DFT results

monoclinic K₃TlAc₂O₆ (C2/m, no. 12) by DFT (r2SCAN) => electrons per atom (filled shells, Ac 6d) 1.1, band centre from the valence band top (filled shells, Ac 6d) -1.65 eV, electrons per atom (filled shells, Ac 5f) 0.5, band centre from the valence band top (filled shells, Ac 5f) -1.24 eV, electrons per atom (filled shells, O 2p) 4.9, band centre from the valence band top (filled shells, O 2p) -1.04 eV
tetragonal SbOF₃ (P4₂/mnm, no. 136) by r²SCAN+rVV10 => electrons per atom (filled shells, F 2p) 5.5, band centre from the valence band top (filled shells, F 2p) -2.83 eV
monoclinic HgS₂O₇ (P2₁/c, no. 14) by DFT (r2SCAN) => electrons per atom (filled shells, Hg 5d) 9.9, band centre from the valence band top (filled shells, Hg 5d) -4.25 eV, electrons per atom (filled shells, S 3p) 1.3, band centre from the valence band top (filled shells, S 3p) -6.48 eV, electrons per atom (filled shells, O 2p) 4.9, band centre from the valence band top (filled shells, O 2p) -3.15 eV
orthorhombic Ba₃Ni₃Ga₈ (Immm, no. 71) by DFT (r2SCAN) => electrons per atom (filled shells, Ga 4p) 2.4, band centre from the Fermi level (filled shells, Ga 4p) -2.98 eV
orthorhombic C₈H₃ClN₃OS₄ (Pna2₁, no. 33) by r²SCAN+rVV10 => electrons per atom (filled shells, N 2p) 3.4, band centre from the Fermi level (filled shells, N 2p) -5.19 eV, electrons per atom (filled shells, S 3p) 3.5, band centre from the Fermi level (filled shells, S 3p) -5.36 eV, electrons per atom (filled shells, Cl 3p) 5.0, band centre from the Fermi level (filled shells, Cl 3p) -5.51 eV
orthorhombic K₂HgSn (Cmcm, no. 63) by DFT (r2SCAN) => electrons per atom (filled shells, Sn 5p) 3.8, band centre from the valence band top (filled shells, Sn 5p) -1.26 eV
Cs2WBr6 (Fm-3m) by r²SCAN+U+rVV10 => electrons per atom (filled shells, Cs 5p) 6.0, band centre from the valence band top (filled shells, Cs 5p) -6.88 eV, electrons per atom (filled shells, W 5d) 4.3, electrons per atom (filled shells, Br 4p) 5.5, band centre from the valence band top (filled shells, Br 4p) -1.87 eV
cubic CrFeAl₂ (Fm-3m, no. 225) by DFT (r2SCAN) => electrons per atom (filled shells, Cr 3d) 5.2, band centre from the Fermi level (filled shells, Cr 3d) -2.21 eV, electrons per atom (filled shells, Fe 3d) 7.1, band centre from the Fermi level (filled shells, Fe 3d) -1.33 eV, electrons per atom (filled shells, Al 3p) 2.3, band centre from the Fermi level (filled shells, Al 3p) -3.62 eV
triclinic BaCo₂(AsO₄)₂ (P-1, no. 2) by r²SCAN+U => electrons per atom (filled shells, Ba 5p) 5.9, band centre from the valence band top (filled shells, Ba 5p) -10.96 eV, electrons per atom (filled shells, Co 3d) 7.2, band centre from the valence band top (filled shells, Co 3d) -2.51 eV, electrons per atom (filled shells, As 4s) 0.5, band centre from the valence band top (filled shells, As 4s) -8.91 eV
tetragonal Sr₂Pt₄GaSn₃ (P-4m2, no. 115) by DFT (r2SCAN) => electrons per atom (filled shells, Sn 5s) 1.5, band centre from the Fermi level (filled shells, Sn 5s) -7.83 eV, electrons per atom (filled shells, Sn 5p) 2.9, band centre from the Fermi level (filled shells, Sn 5p) -3.35 eV
tetragonal CaFeSn₂O₆ (P4₂/nmc, no. 137) by r²SCAN+U => electrons per atom (filled shells, O 2p) 5.1, band centre from the valence band top (filled shells, O 2p) -3.64 eV
hexagonal Ti₆IrSn₂ (P-62m, no. 189) by DFT (r2SCAN) => electrons per atom (filled shells, Sn 5p) 3.2, band centre from the Fermi level (filled shells, Sn 5p) -3.08 eV
triclinic KCuP₃O₉ (P1, no. 1) by r²SCAN+U => electrons per atom (filled shells, O 2p) 5.0, band centre from the valence band top (filled shells, O 2p) -3.46 eV
tetragonal Sr₂CuRhO₆ (I4/m, no. 87) by DFT (r2SCAN) => electrons per atom (filled shells, Cu 3d) 9.1, band centre from the Fermi level (filled shells, Cu 3d) -3.03 eV, electrons per atom (filled shells, Rh 4d) 6.6, band centre from the Fermi level (filled shells, Rh 4d) -4.87 eV, electrons per atom (filled shells, O 2p) 5.0, band centre from the Fermi level (filled shells, O 2p) -2.85 eV
ThBr3Cl (C2/m) by r²SCAN+rVV10 => electrons per atom (filled shells, Th 6d) 2.1, electrons per atom (filled shells, Th 5f) 0.6, band centre from the valence band top (filled shells, Th 5f) -1.30 eV, electrons per atom (filled shells, Br 4p) 5.2, band centre from the valence band top (filled shells, Br 4p) -1.69 eV, electrons per atom (filled shells, Cl 3p) 5.3
triclinic C₂₂H₁₈N₄O₆ (P-1, no. 2) by r²SCAN+rVV10 => electrons per atom (filled shells, N 2p) 3.3, band centre from the valence band top (filled shells, N 2p) -5.37 eV
monoclinic Sc₆BiAs₂Te₃ (C2/m, no. 12) by DFT (r2SCAN) => electrons per atom (filled shells, Sc 3d) 1.9, band centre from the Fermi level (filled shells, Sc 3d) -2.76 eV, electrons per atom (filled shells, Bi 6s) 1.7, band centre from the Fermi level (filled shells, Bi 6s) -11.46 eV, electrons per atom (filled shells, Bi 6p) 4.0, band centre from the Fermi level (filled shells, Bi 6p) -2.88 eV
orthorhombic Ba₂Ag₅In₃ (Ibam, no. 72) by DFT (r2SCAN) => electrons per atom (filled shells, In 5p) 2.7, band centre from the Fermi level (filled shells, In 5p) -2.14 eV
tetragonal NiZnGe (P4/nmm, no. 129) by DFT (r2SCAN) => electrons per atom (filled shells, Ni 3d) 8.9, band centre from the Fermi level (filled shells, Ni 3d) -2.19 eV, electrons per atom (filled shells, Zn 3d) 10, band centre from the Fermi level (filled shells, Zn 3d) -7.51 eV, electrons per atom (filled shells, Ge 4s) 1.7, band centre from the Fermi level (filled shells, Ge 4s) -8.99 eV
orthorhombic CuZrTiO₅ (P2₁2₁2₁, no. 19) by r²SCAN+U => electrons per atom (filled shells, O 2p) 5.0, band centre from the valence band top (filled shells, O 2p) -2.97 eV
monoclinic RbHgI₃·H₂O (Cc, no. 9) by r²SCAN+rVV10 => electrons per atom (filled shells, H 1s) 0.4, band centre from the valence band top (filled shells, H 1s) -7.60 eV, electrons per atom (filled shells, I 5p) 5.5, band centre from the valence band top (filled shells, I 5p) -1.18 eV
monoclinic CaMnP₂O₇ (P2₁/c, no. 14) by r²SCAN+U => electrons per atom (filled shells, Mn 3d) 5.2, band centre from the valence band top (filled shells, Mn 3d) -1.86 eV, electrons per atom (filled shells, P 3p) 1.1, band centre from the valence band top (filled shells, P 3p) -6.36 eV, electrons per atom (filled shells, O 2p) 5.1, band centre from the valence band top (filled shells, O 2p) -3.92 eV
orthorhombic Y₃Cu₂Ga₃ (Cmcm, no. 63) by DFT (r2SCAN) => electrons per atom (filled shells, Y 4d) 2.0, band centre from the Fermi level (filled shells, Y 4d) -2.05 eV, electrons per atom (filled shells, Cu 3d) 9.7, band centre from the Fermi level (filled shells, Cu 3d) -3.21 eV, electrons per atom (filled shells, Ga 4s) 1.2, band centre from the Fermi level (filled shells, Ga 4s) -6.38 eV
cubic Fe₇GaN₂ (Fm-3m, no. 225) by DFT (r2SCAN) => electrons per atom (filled shells, N 2p) 4.3, band centre from the Fermi level (filled shells, N 2p) -6.99 eV
tetragonal RhPt₁₂Sb₃ (P4/mmm, no. 123) by DFT (r2SCAN) => electrons per atom (filled shells, Rh 4d) 8.2, band centre from the Fermi level (filled shells, Rh 4d) -2.23 eV, electrons per atom (filled shells, Pt 5d) 9.0, band centre from the Fermi level (filled shells, Pt 5d) -3.51 eV, electrons per atom (filled shells, Sb 5s) 1.7, band centre from the Fermi level (filled shells, Sb 5s) -10.39 eV
trigonal Rb₃V₅O₁₄ (P31m, no. 157) by DFT (r2SCAN) => electrons per atom (filled shells, Rb 4p) 6.0, band centre from the valence band top (filled shells, Rb 4p) -8.19 eV, electrons per atom (filled shells, V 3d) 2.9, band centre from the valence band top (filled shells, V 3d) -3.24 eV, electrons per atom (filled shells, O 2p) 4.8, band centre from the valence band top (filled shells, O 2p) -2.16 eV
triclinic Sr₃Ga₄O₉ (P-1, no. 2) by DFT (r2SCAN) => electrons per atom (filled shells, Ga 4s) 0.5, band centre from the valence band top (filled shells, Ga 4s) -4.99 eV, electrons per atom (filled shells, Ga 4p) 0.8, band centre from the valence band top (filled shells, Ga 4p) -2.80 eV, electrons per atom (filled shells, O 2p) 5.1, band centre from the valence band top (filled shells, O 2p) -1.59 eV
CoNi3Pd (P21/m) by DFT (r2SCAN) => electrons per atom (filled shells, Co 3d) 7.7, band centre from the Fermi level (filled shells, Co 3d) -3.02 eV, electrons per atom (filled shells, Ni 3d) 8.8, band centre from the Fermi level (filled shells, Ni 3d) -2.29 eV, electrons per atom (filled shells, Pd 4d) 9.3, band centre from the Fermi level (filled shells, Pd 4d) -3.41 eV
tetragonal Er₂Mg₂Ru (I4/mmm, no. 139) by DFT (r2SCAN) => electrons per atom (filled shells, Er 5d) 2.2, band centre from the Fermi level (filled shells, Er 5d) -1.88 eV, electrons per atom (filled shells, Ru 4d) 7.4, band centre from the Fermi level (filled shells, Ru 4d) -2.02 eV
Na2PbCeBr8 (P2/m) by r²SCAN+rVV10 => electrons per atom (filled shells, Pb 6s) 2.0, band centre from the valence band top (filled shells, Pb 6s) -6.67 eV, electrons per atom (filled shells, Pb 6p) 1.3, electrons per atom (filled shells, Ce 5d) 2.0, electrons per atom (filled shells, Ce 4f) 1.0, band centre from the valence band top (filled shells, Ce 4f) -1.78 eV
orthorhombic Pb₄Pt₂Sb₂O₁₃ (Imm2, no. 44) by DFT (r2SCAN) => electrons per atom (filled shells, Pb 6s) 1.8, band centre from the valence band top (filled shells, Pb 6s) -6.80 eV, electrons per atom (filled shells, Pb 6p) 1.0, band centre from the valence band top (filled shells, Pb 6p) -4.37 eV, electrons per atom (filled shells, Pt 5d) 7.6, band centre from the valence band top (filled shells, Pt 5d) -4.40 eV
monoclinic KTbP₄O₁₂ (P2₁, no. 4) by DFT (r2SCAN) => electrons per atom (filled shells, K 3p) 6.0, band centre from the valence band top (filled shells, K 3p) -10.77 eV, electrons per atom (filled shells, Tb 5d) 1.1, band centre from the valence band top (filled shells, Tb 5d) -3.73 eV, electrons per atom (filled shells, P 3p) 1.1, band centre from the valence band top (filled shells, P 3p) -5.73 eV